crystal & symmetry & theory & remark & G$_H$ [GPa] & Hill-averaged Young's modulus [GPa] & elastic stiffness coefficient c$_{11}$ [GPa] & elastic stiffness coefficient c$_{12}$ [GPa] & elastic stiffness coefficient c$_{13}$ [GPa] & elastic stiffness coefficient c$_{33}$ [GPa] \\
\hline
Fe2Sb3 & R-3c & rVV10 & doubtful & 42.29 & 110.0 & 129.3 & 77.58 & 71.97 & 125.2 \\